DFT results

Q: What does r²SCAN give for the (110) surface of Zr2Rh in I4/mcm (ending in half a plane of Zr over Zr)?
A: The Δz of surface Zr (positive away from the slab center) is -0.32 Å.